amorphous As30Te26S24Se20 / r2SCAN+rVV10 (remark: a learned potential made the glass; this method failed its lab check; its conductivities tend to be low) / κ_AF at 600 K 0.142 W/m·K
As41Ge28Se7Te24 glass / r2SCAN+rVV10 (remark: a learned potential made the glass; this method failed its lab check; its conductivities tend to be low) / κ_AF at 100 K 0.150 W/m·K / κ_AF at 150 K 0.159 W/m·K / κ_AF at 200 K 0.163 W/m·K / κ_AF at 250 K 0.165 W/m·K / κ_AF at 400 K 0.167 W/m·K / κ_AF at 500 K 0.167 W/m·K
amorphous Si71P18Y11 oxide / r2SCAN+rVV10 (remark: a learned potential made the glass; this method failed its lab check; its conductivities tend to be low) / κ_AF at 600 K 0.917 W/m·K
amorphous Sn47Zn40In13 oxide / r2SCAN+rVV10 (remark: a learned potential made the glass; this method failed its lab check; its conductivities tend to be low) / κ_AF at 100 K 0.440 W/m·K / κ_AF at 150 K 0.579 W/m·K / κ_AF at 200 K 0.675 W/m·K / κ_AF at 250 K 0.742 W/m·K / κ_AF at 400 K 0.844 W/m·K / κ_AF at 500 K 0.874 W/m·K
Ti0.5Ta0.26Zr0.24O2.13 glass / r2SCAN+rVV10 (remark: a learned potential made the glass; this method failed its lab check; its conductivities tend to be low) / κ_AF at 600 K 1.13 W/m·K
Sb35Te65 glass / r2SCAN+rVV10 (remark: a learned potential made the glass; this method failed its lab check; its conductivities tend to be low) / κ_AF at 100 K 0.153 W/m·K / κ_AF at 150 K 0.159 W/m·K / κ_AF at 200 K 0.162 W/m·K / κ_AF at 250 K 0.163 W/m·K / κ_AF at 400 K 0.164 W/m·K / κ_AF at 500 K 0.165 W/m·K
Zr0.5Ti0.36Bi0.14O1.93 glass / r2SCAN+rVV10 (remark: a learned potential made the glass; this method failed its lab check; its conductivities tend to be low) / κ_AF at 600 K 1.12 W/m·K
Ge31In18S41Te10 glass / r2SCAN+rVV10 (remark: a learned potential made the glass; this method failed its lab check; its conductivities tend to be low) / κ_AF at 100 K 0.190 W/m·K / κ_AF at 150 K 0.209 W/m·K / κ_AF at 200 K 0.217 W/m·K / κ_AF at 250 K 0.222 W/m·K / κ_AF at 400 K 0.228 W/m·K / κ_AF at 500 K 0.229 W/m·K
amorphous Al56Hf39Ti5 oxide / r2SCAN+rVV10 (remark: a learned potential made the glass; this method failed its lab check; its conductivities tend to be low) / κ_AF at 600 K 1.14 W/m·K
amorphous C70H30 at 2.425 g/cm³ / r2SCAN+rVV10 (remark: a learned potential made the glass; the glass is under strong stress; this method failed its lab check; its conductivities tend to be low) / κ_AF at 100 K 0.418 W/m·K / κ_AF at 150 K 0.759 W/m·K / κ_AF at 200 K 1.09 W/m·K / κ_AF at 250 K 1.38 W/m·K / κ_AF at 400 K 2.02 W/m·K / κ_AF at 500 K 2.28 W/m·K
SiOxNy glass (N/(N+O) = 0.78) / r2SCAN+rVV10 (remark: a learned potential made the glass; this method failed its lab check; its conductivities tend to be low) / κ_AF at 100 K 0.480 W/m·K / κ_AF at 150 K 0.782 W/m·K / κ_AF at 200 K 1.02 W/m·K / κ_AF at 250 K 1.20 W/m·K / κ_AF at 400 K 1.52 W/m·K / κ_AF at 500 K 1.63 W/m·K
La0.52Al0.48O1.5 glass / r2SCAN+rVV10 (remark: a learned potential made the glass; this method failed its lab check; its conductivities tend to be low) / κ_AF at 100 K 0.395 W/m·K / κ_AF at 150 K 0.546 W/m·K / κ_AF at 200 K 0.652 W/m·K / κ_AF at 250 K 0.726 W/m·K / κ_AF at 400 K 0.842 W/m·K / κ_AF at 500 K 0.878 W/m·K